According to PBE, a (110) thin film of TiN (about 9 Å thick, with chromium in place of the outermost titanium) has a net magnetic moment μ of 0.20 μB per atom.